Compound; Symmetry; Theory; Remark; Highest-frequency Γ mode without LO–TO splitting [cm⁻¹]
hafnium germanate; Cmmm, orthorhombic; DFT-LDA; without LO-TO splitting; 821